DFT results

free-standing Hf0.5Zr0.5O2 slab (parent phase: monoclinic P21/c, orientation: (111), cation layers: 6), Hf and Zr in alternate planes, bare, doped with 1 Sr for Hf and 1 O vacancy per 49 Å² cell, dopants in the second cation layer | one-shot HSE06 on r2SCAN+rVV10 orbitals and geometries (remark: not checked against measurements) | solution energy relative to rock-salt SrO and monoclinic HfO2 -0.047 eV per Sr